First-principles data

Compound	Case	Method	Remark	Shortest O–Hf bond [angstrom]	Length of the longest oxygen–hafnium bond [angstrom]	r(O_surf–B_ads) [angstrom]
bare monoclinic HfO2(-111)	surface O atom (bonded to 2 Hf, and to B of the adsorbate; level with the adsorbate-free surface's top heavy atom) beside reacted B2H6 (rearranged), coverage 0.76 per nm²	r2SCAN+rVV10	other products may be lower	2.11	2.15	1.39